1. monoclinic ZrO$_{2}$ (space group P2$_{1}$/c), Al–Ta defect pair (Al$_{Zr}$–Ta$_{Zr}$), charge +1, spin 1/2, about C1 symmetry, nucleus: Zr with 7 O at 2.04 to 2.31 Å, 2.31 Å from the atom with the most spin: PBEsol on HSE06 geometries (remark: a lower, rearranged state exists; the isotropic part is numerically unsure by about 3 MHz; the isotropic part lacks core polarization) isotropic ⁹¹Zr HFCC 7.64 MHz